Simulation summary

GeSi3O8 in P321, under biaxial strain of -2% in the (0001) plane | GLLB-SC | calculated VBM–CBM gap 7.9 eV